Calculations on Au3NbTe2Se2 (space group Cmm2, no. 35) with r2SCAN and r2SCAN+rVV10 (remark: signs depend on the cell's orientation) yield an electrons' part of the Pockels coefficient (r42) of 1.76 pm/V, an electrons' part of the Pockels coefficient (r23) of 1.68 pm/V, an electrons' part of the Pockels coefficient (r13) of -0.01 pm/V, an electrons' part of the Pockels coefficient (r33) of -1.49 pm/V and an electrons' part of the Pockels coefficient (r51) of -0.01 pm/V.

Calculations on CuAl3Se5 (space group P1, no. 1) with r2SCAN (remark: signs depend on the cell's orientation) yield an electrons' part of the Pockels coefficient (r31) of -0.74 pm/V, an electrons' part of the Pockels coefficient (r21) of 0.67 pm/V, an electrons' part of the Pockels coefficient (r53) of -0.73 pm/V, an electrons' part of the Pockels coefficient (r41) of 0.77 pm/V, an electrons' part of the Pockels coefficient (r62) of 0.68 pm/V and an electrons' part of the Pockels coefficient (r63) of 0.78 pm/V.

With r2SCAN and r2SCAN+rVV10, we obtain for YAlTe3 (space group Ama2, no. 40) (remark: signs depend on the cell's orientation) an electrons' part of the Pockels coefficient (r33) of 2.05 pm/V, an electrons' part of the Pockels coefficient (r51) of -1.33 pm/V, an electrons' part of the Pockels coefficient (r23) of -0.12 pm/V, an electrons' part of the Pockels coefficient (r13) of -1.34 pm/V and an electrons' part of the Pockels coefficient (r42) of -0.09 pm/V.

With r2SCAN and r2SCAN+rVV10, we obtain for ZnIn2Te4 (space group P-42m) (remark: signs depend on the cell's orientation) an electrons' part of the Pockels coefficient (r41) of -5.15 pm/V and an electrons' part of the Pockels coefficient (r63) of -5.21 pm/V.